1. Ru₂Co₄Ag in R3m: MACE-MPA-0 (machine-learned potential) shear modulus (VRH average) 88.40 GPa, Hill-averaged Young's modulus 230.0 GPa, C11 367.3 GPa, C12 145.9 GPa, C13 99.53 GPa, C33 319.1 GPa
2. Al5P2As2Sb in C2, on the lattice of Ga5P2As2Sb: GFN1-xTB (tight binding) shear modulus (VRH average) 27.28 GPa, Hill-averaged Young's modulus 67.31 GPa, Poisson's ratio (Voigt–Reuss–Hill average) 0.234, speed of sound (longitudinal, polycrystalline) 4.942 km/s, transverse elastic wave velocity in the polycrystal 2.913 km/s, Debye temperature from elastic wave velocities 332.3 K
3. Hf₂MnPt₉ in P4/mmm: SevenNet-l3i5 (machine-learned potential) shear modulus (VRH average) 70.95 GPa, Hill-averaged Young's modulus 191.5 GPa, C11 298.8 GPa, C12 182.4 GPa, C13 169.5 GPa, C33 275.1 GPa
4. Ca₃SeTe₂ in P3̄m1, with the lattice vectors of Ca₃STe₂: SevenNet-0 (machine-learned potential) shear modulus (VRH average) 21.36 GPa, Hill-averaged Young's modulus 55.69 GPa, C11 74.96 GPa, C12 31.84 GPa, C13 35.87 GPa, C33 67.99 GPa
5. In2GaBSb4 in I-42m: r2SCAN shear modulus (VRH average) 31.10 GPa, Hill-averaged Young's modulus 78.36 GPa, C11 82.26 GPa, C12 38.21 GPa, C13 39.94 GPa, C33 89.14 GPa
6. Cs₂Te₅ in C2/m: PET-MAD-S 1.6 (machine-learned potential) shear modulus (VRH average) 7.35 GPa, Hill-averaged Young's modulus 18.78 GPa, Poisson's ratio (Voigt–Reuss–Hill average) 0.277, speed of sound (longitudinal, polycrystalline) 2.188 km/s, transverse elastic wave velocity in the polycrystal 1.215 km/s, Debye temperature from elastic wave velocities 115.0 K
7. barium indate in C2/m: MACE-MPA-0 (machine-learned potential) shear modulus (VRH average) 34.09 GPa, Hill-averaged Young's modulus 87.54 GPa, Poisson's ratio (Voigt–Reuss–Hill average) 0.284, speed of sound (longitudinal, polycrystalline) 4.367 km/s, transverse elastic wave velocity in the polycrystal 2.399 km/s, Debye temperature from elastic wave velocities 302.7 K
8. BeCdO₂ in I4̄2d: PET-OMat-S (machine-learned potential) shear modulus (VRH average) 57.31 GPa, Hill-averaged Young's modulus 150.9 GPa, C11 227.2 GPa, C12 111.4 GPa, C13 116.1 GPa, C33 137.8 GPa